Simulation summary

NiSc<sub>4</sub>N<sub>3</sub> in P6<sub>3</sub>/mmc | r2SCAN (remark: the magnetic order is undecided) | net magnetization: 0.00 μB/atom
La<sub>3</sub>Cu<sub>3</sub>BiSb<sub>3</sub> in C2, (31-1) surface plane | r2SCAN (remark: may be polar) | γ<sub>surf</sub>: 1.00 J/m2
ZnGa2HfN4 in Pmn21 | r2SCAN | crystallographic density D<sub>x</sub>: 7.37 g/cc | energy above the lowest-energy combination of other phases: 68 meV per atom | E<sub>coh</sub>: 4.93 eV per atom
SnGeTe2 in R3m | r2SCAN | crystallographic density D<sub>x</sub>: 5.62 g/cc | energy above the lowest-energy combination of other phases: 11 meV per atom | E<sub>coh</sub>: 3.06 eV per atom
SbAsO<sub>4</sub> in C2/c | r2SCAN+rVV10 | crystallographic density D<sub>x</sub>: 5.88 g/cc | energy above the lowest-energy combination of other phases: 102 meV per atom | E<sub>coh</sub>: 4.21 eV per atom
Sr<sub>3</sub>LaAl<sub>3</sub>O<sub>9</sub> in R3c | HSE06 | computed direct band gap: 5.33 eV | crystallographic density D<sub>x</sub>: 4.10 g/cc
Ag<sub>5</sub>Mn<sub>4</sub>Ga<sub>5</sub>CrTe<sub>15</sub> in Cm, temperature: 300 | r2SCAN | Γ<sub>4ph</sub>/Γ<sub>total</sub> of heat-carrying phonons (r2SCAN, 300 K): 21 % | phonon mean free path at 50% cumulative lattice thermal conductivity at 300 K (BTE, r2SCAN): 82.8 nm
Cu3CoRh2O6 in P-3m1 | r2SCAN+U | net magnetization: 0.00 μB/atom
θ-copper dialuminide in I4/mcm | LDA | crystallographic density D<sub>x</sub>: 4.63 g/cc | energy above the lowest-energy combination of other phases: 27 meV per atom | DOS at E<sub>F</sub>: 0.34 per eV per atom [experiment: density = 4.36 g/cm³ (θ)]
TlI2 in P21/c, (012) surface | r2SCAN+rVV10 (remark: perhaps lowered by a distortion) | γ<sub>surf</sub>: 0.22 J/m2
kesterite Ag<sub>2</sub>ZnSnTe<sub>4</sub> | HSE06 | computed electronic band gap: 0.90 eV
Cs2SiP2 in Ibam | r2SCAN | crystallographic density D<sub>x</sub>: 3.53 g/cc | energy above the lowest-energy combination of other phases: -119 meV per atom | E<sub>coh</sub>: 3.18 eV per atom
SiSe in Cmc21 | r2SCAN+rVV10 | crystallographic density D<sub>x</sub>: 3.64 g/cc | energy above the lowest-energy combination of other phases: 47 meV per atom | E<sub>coh</sub>: 4.09 eV per atom
Pb<sub>2</sub>Lu<sub>2</sub>O<sub>5</sub> in P-4m2 | r2SCAN with independent particles and HSE06's gap, at long wavelengths | long-wavelength birefringence in the independent-particle approximation: 0.015 | independent-particle refractive index in the long-wavelength limit: 2.18
Al<sub>2</sub>VO<sub>5</sub> in Cmcm | r2SCAN+U | E<sub>form</sub>: -3.01 eV per atom
SrBrF<sub>3</sub> in P-6m2 | PBE0 | static dielectric constant ε<sub>0</sub>: 15.4
KZr<sub>2</sub>Ni<sub>2</sub>BiSb<sub>2</sub> in P3m1 | HSE06 | computed direct band gap: 1.01 eV
Ba<sub>4</sub>MgSnNb<sub>2</sub>O<sub>12</sub> in R-3m | r2SCAN | shear modulus μ: 90 GPa | Young's modulus of elasticity: 223 GPa
LiBeP in R3m | r2SCAN+rVV10 | net magnetization: 0.00 μB/atom
BeAl<sub>2</sub>GeN<sub>4</sub> in I-42m, (102) surface plane | r2SCAN | valence band maximum below the vacuum level: 5.33 eV
TiZnCu₂Te₄ in I4̄2m, tetragonal | HSE06+D3 (remark: without LO-TO splitting) | maximum zone-center phonon frequency (no LO-TO splitting): 293 cm^-1
TlGaO<sub>3</sub> in P6<sub>3</sub>/mmc | HSE06 | computed direct band gap: 1.92 eV
Cs<sub>4</sub>GaAlBi<sub>4</sub> in Pnma | r2SCAN | net magnetization: 0.00 μB/atom
OsSiTe in P2<sub>1</sub>/c | DD-RSH-CAM with spin-orbit coupling | computed electronic band gap: 1.01 eV